DFT results

crystal & space group & system & functional & result \\
\hline
ZnMo3Se4 & P1 & - & r²SCAN & formation energy from the elements -0.58 eV atom⁻¹ \\
MnFeF6 & P-1 & start: HSE06 & G0W0@HSE06 & bandgap from single-shot GW on top of HSE06 4.85 eV; minimum spin-conserving direct band gap (HSE06+G0W0) 5.04 eV; CBM spin splitting ΔE_CBM (G₀W₀/HSE06) 2.30 eV; splitting between majority- and minority-spin valence band edges in HSE06-based G0W0 1.53 eV \\